Fe$_{4}$CoSe$_{8}$ in C2/m; r2SCAN meta-GGA; mean distance from the Fe site to its 6 nearest neighbours: 2.467 Å
Mg$_{2}$Al$_{2}$FeS$_{6}$ in C2/m; r2SCAN meta-GGA; mean distance from the Fe site to its 6 nearest neighbours: 2.506 Å
FeGaO$_{4}$ in P2$_{1}$/c; r2SCAN meta-GGA (remark: not the ground state); mean distance from the Fe site to its 6 nearest neighbours: 1.850 Å